First-principles data

PET-OMat, Reuss's bound at 300 K (on a structure that the potential relaxed and DFT didn't) run on Dy2Si2As in P63/mmc finished: Reuss bulk modulus at 300 K from a machine-learning interatomic potential = 83 GPa
a learned potential, Reuss's bound at 300 K, on a structure that the potential relaxed and DFT didn't run on NiCu3P2 in Pn-3m finished: Reuss bulk modulus at 300 K from a machine-learning interatomic potential = 128.1 GPa
PET-OMAD, Reuss's bound at 300 K, on a structure that the potential relaxed and DFT didn't run on NaSr2Sn3 in Cmcm finished: Reuss bulk modulus at 300 K from a machine-learning interatomic potential = 26.6 GPa
a learned potential, Reuss's bound at 300 K, on a structure that the potential relaxed and DFT didn't run on LiNi4In in F-43m finished: Reuss bulk modulus at 300 K from a machine-learning interatomic potential = 122.2 GPa
PET-OMat, Reuss's bound at 300 K (on a structure that the potential relaxed and DFT didn't) run on LiNi3Ge in R3m finished: Reuss bulk modulus at 300 K from a machine-learning interatomic potential = 134 GPa
PET-OMat, Reuss's bound at 300 K (on a structure that the potential relaxed and DFT didn't) run on PaTc2Si in Fm-3m finished: Reuss bulk modulus at 300 K from a machine-learning interatomic potential = 180 GPa
a learned potential, Reuss's bound at 300 K, on a structure that the potential relaxed and DFT didn't run on BaPd12B4 in Im-3 finished: Reuss bulk modulus at 300 K from a machine-learning interatomic potential = 133.3 GPa
a learned potential, Reuss's bound at 300 K, on a structure that the potential relaxed and DFT didn't run on Sr2MgNi3N3 in Amm2 finished: Reuss bulk modulus at 300 K from a machine-learning interatomic potential = 82.8 GPa
a learned potential, Reuss's bound at 300 K, on a structure that the potential relaxed and DFT didn't run on LuNiC2 in Amm2 finished: Reuss bulk modulus at 300 K from a machine-learning interatomic potential = 159.9 GPa
a learned potential, Reuss's bound at 300 K, on a structure that the potential relaxed and DFT didn't run on LuCuBC in P4/nmm finished: Reuss bulk modulus at 300 K from a machine-learning interatomic potential = 143.7 GPa
a learned potential, Reuss's bound at 300 K, on a structure that the potential relaxed and DFT didn't run on Zr2SnB in P63/mmc finished: Reuss bulk modulus at 300 K from a machine-learning interatomic potential = 116.9 GPa
PET-OMat, Reuss's bound at 300 K (on a structure that the potential relaxed and DFT didn't) run on LaRuGeSi in Cmcm finished: Reuss bulk modulus at 300 K from a machine-learning interatomic potential = 91 GPa